Si(111), with one H on each top Si atom, band of the bend of SiH bonded to three Si (8 modes per cell) at the reacting site before the step Si-H* + MoO2Cl2 → Si-MoO2Cl* + HCl, 1.2 nm² cell
functional: GGA-PBEsol
remark: not checked against measurements
surface-normal component of the infrared intensity per cell: 0.0 km/mol

hydroxylated α-cristobalite SiO2(101) (single silanols, 4.9 OH/nm²), band of the Si-O stretch of OH bonded to Si (mixed with the motion of the slab's own bonds; the higher in wavenumber of 2 such; one mode per cell) at the reacting site before the step O-Hf(C5H5)(NMe2)2* → O-HfH(C5H5)(NMe2)* + MeN=CH2 (earlier: HfCp(NMe2)3 binds at O-H and loses NMe2 as HNMe2), 1.6 nm² surface cell
functional: r2SCAN+rVV10
remark: not checked against measurements
surface-normal component of the infrared intensity per cell: 76 km/mol